Formula	Space group	Theory	Formation energy [eV per atom]
ordered SnMoS1.5Te2.5	#6	r²SCAN+D3(BJ)	-0.29